Computed values

| formula | space group | system | method | remark | result |
|---|---|---|---|---|---|
| zinc-blende cadmium telluride | F-43m | point defect Sb_Cd | DD-RSH-CAM | a charge may not be stable; a lower state may be missing; a further charge may be stable | most positive stable charge 2 e |
| cubic diamond (carbon) | - | B_C–S_C pair, charge 0, spin 1/2, about Cs symmetry, nucleus: C with 4 C at 1.53 to 1.56 Å, 2.98 Å from the atom with the most spin, mean of 2 alike | HSE06 | - | ¹³C hyperfine A-tensor eigenvalue closest to zero 26.9 MHz; intermediate-magnitude principal value of the ¹³C hyperfine tensor 26.9 MHz; ¹³C hyperfine tensor eigenvalue with the largest absolute value 29.3 MHz; part of the ¹³C hyperfine constant a_iso due to core-electron spin polarization 0.33 MHz |
| rhombohedral LaAlO3 | R-3c | Ca on La's site, in its lowest form at each charge | HSE06 | rough, as the host's stress is far from linear; the supercell may bias an open shell's anisotropy; not checked against measurements | CTL (0/-1) referenced to the valence band edge, cell volume changed hydrostatically by -1.5% 0.268 eV; CTL (0/-1) referenced to the valence band edge, cell volume changed hydrostatically by +1.5% 0.275 eV; (0/-1) charge transition level above the VBM at +2% biaxial strain in the (001) plane 0.268 eV; thermodynamic transition level (0/-1) relative to the valence band maximum, uniaxial stress along [100] giving -1% strain, energetically preferred orientation 0.194 eV; thermodynamic transition level (0/-1) relative to the valence band maximum, uniaxial stress along [100] giving +1% strain, energetically preferred orientation 0.261 eV |
| amorphous SiO2 with 4.1 OH per nm² | - | band of the O-H stretch of hydrogen-bonded OH bonded to Si (one mode per cell) at the reacting site after the step O-H* + (O)2Hf(C5H5)(NMe2)* → (O)3Hf(C5H5)* + HNMe2 (earlier: HfCp(NMe2)3 binds at O-H and loses NMe2 as HNMe2, then the grafted group loses NMe2 as HNMe2 to another O-H), 1.5 nm² cell | rev-vdW-DF2 | not checked against measurements; one small patch, and a learned potential made the glass; the product may have lower forms | per-cell infrared absorption intensity for light polarized normal to the surface 0.0 km/mol |
| product complex of the gas-phase ligand exchange Rh(C2H4)2(acac) + SiH2Cl2 → Rh(C2H4)2Cl + SiH2ClOC(CH3)(CHC(CH3)(O)) | - | singlet; acac: acetylacetonate | r2SCAN-D4//ωB97X-D3(BJ) | not checked against measurements | enthalpy minus the summed enthalpies of the isolated reactants, all at 298 K -28.8 kJ/mol |
| amorphous indium zinc oxide with an atomic In:Zn ratio of 5:1 | - | In atom (bonded to 4 O; 3.47 Å from the defect) at an O vacancy holding two H (charge 0; as two H on metals; the missing O was bonded to 3 In; nearest metals In at 1.8 Å, In at 2.2 Å, In at 2.3 Å, In at 3.1 Å and In at 3.3 Å) | HSE06 on r2SCAN geometries | such values missed their lab check, which had only other elements; a learned potential made the glass; includes a lasting rearrangement of the glass | ¹¹⁵In nuclear quadrupole coupling constant (C_Q) -268 MHz |
| fluorinated monoclinic HfO2(-111), with 18.3 F per nm² | - | surface F atom (bonded to 2 Hf; 3.1 Å below the adsorbate-free surface's top heavy atom) beside intact adsorbed TaCl5, coverage 0.76 per nm² | r2SCAN+rVV10 | the surface is metastable, as it has a lower form; partly dissociated, with a bond stretched by over 18%; a bond of the surface opens | min. F-Hf bond distance 2.06 Å; longest F-Hf bond distance 2.07 Å |
| WSe2 | P63/mmc | 2H polytype, in shear on (0001) along [1-100], other stresses relaxed | r2SCAN+rVV10 | - | stiffness of the softest long-wavelength acoustic mode at a shear strain of 5.2% 0.8 GPa |
| Al2SiO5 glass | - | reaction Si-O + HCl → Si-Cl + H-O of one molecule with one Si-O bond, breaking one 1.61 Å bond picked to give a low-energy product, where the target Si has 4 bonds to O and the outgoing O has 1 to Si and 1 to Al, meeting at 113° | PBE0-D3(BJ) on r2SCAN+rVV10 geometries | a learned potential made the glass; the molecule splits at another bond first | calculated Eg(Γ) of the product cell 6.18 eV |
| H3O⁺-mediated Mo–O bond hydrolysis in MoO2(OH)–OMoO2OH (MoO3 cluster model) in aqueous solution | - | 1 additional explicit water molecule(s), etchant 1 mol/L, hydrolysis pathway | PBE0-D3(BJ)/SMD//B3LYP-D4 | this method missed its lab check; includes the metal's uptake of water; the metal may hold too few waters; with so few waters the separated reactants lie too high, so the etchant seems too reactive; forms with a further bridge, which can be much lower, were left out | reactant-complex free energy at 25 °C, referenced to the free reactants 27.1 kJ/mol; product-complex free energy at 25 °C, referenced to the free reactants 47.3 kJ/mol |
| uncoated TiN(100) substrate | - | ordered monolayer of the carboxylic acid C13H23F3O2 (R-COOH → RCOO* + ½ H2, R = 12,12,12-trifluorododecyl), 4.48 molecules/nm², 2 per cell | r2SCAN+rVV10 on rev-vdW-DF2 geometries | this kind of calculation missed its lab check; such changes were mostly too negative | change in work function after coating (Δφ) 1.71 eV |
| cassiterite (tin dioxide) | - | point defect V_O, total magnetic moment 1 μB for q = +1 and 0 μB for q = 0 | DD-r2SCAN | - | trap level Et − Ev (+/0) 3.13 eV; trap depth Ec − Et (+/0) 0.85 eV |
| 4H-silicon carbide | - | Be_Si–Mg_Si pair, global-minimum configuration found for each charge state | HSE06 | the spin is unsure; not checked against measurements | trap level Et − Ev (0/−) 0.69 eV; pressure coefficient of ε(0/-1) − EV -1 meV/GPa; pressure coefficient of the (0/-1) transition level relative to the conduction band, as depth below the CBM 3 meV/GPa |
| diniobium nitride | P-31m | point defect Be_Nb, element-rich limits at μi = μi(pure element) or where a vacancy formation energy reaches zero, other compounds neglected | RPBE on r2SCAN geometries | not checked against measurements | defect formation energy of dissolved Be, Nb-rich chemical potentials, bulk Be reference 2.19 eV; defect formation energy of dissolved Be, N-rich chemical potentials, bulk Be reference 0.97 eV |
| Al interstitial in a-As2Se3 | - | q = +3, ensemble mean over amorphous models, lowest-energy site in each | r²SCAN | this method missed its lab check; a learned potential made the glass; the guest binds to a flaw of the glass in some cells | d_min(Al–X), X = any neighbouring atom 2.37 Å |
| F transfer to the surface (WOF4* → WOF3* + F*) on the Si-terminated (112) slab of tetragonal WSi2 with a preadsorbed Cl layer of 6.4 atoms nm⁻² | - | simulation cell of 1.24 nm² in the surface plane | RPBE//rev-vdW-DF2 | the layer has a lower arrangement that the search missed; the surface itself rearranges; may include a further rebuilding of the surface; it binds differently on the clean surface; the clean surface's value is doubtful | change in transition-state energy from the clean surface, with both energies relative to the gas 0.80 eV |